Simulation summary

TiAl (titanium monoaluminide) (space group P$\bar{6}$m2, hexagonal), +1% biaxial strain in the (0001) plane / MEAM (force field) / wavenumber of the lowest-lying optical phonon at the Brillouin zone centre (negative if imaginary) 235.3 cm⁻¹
Al$_{3}$GaCdMgO$_{8}$ (space group R3m, rhombohedral) / MACE-MPA-0 (machine-learned potential) / wavenumber of the lowest-lying optical phonon at the Brillouin zone centre (negative if imaginary) 147.2 cm⁻¹